{"formula": "splitting of an AlH adsorbate into aluminum and hydrogen adatoms on the Ni2Al3(10-11) face terminated by its aluminum layer", "xc": "rev-vdW-DF2", "length of the breaking Al-H bond in the transition state [Å]": 2.78, "magnitude of the imaginary frequency at the transition state in the rigid-slab approximation [cm⁻¹]": 359, "Q_ads^TS (Bader, net) [e]": -0.64, "ΔE_ZPE‡ for the forward reaction [eV]": -0.04}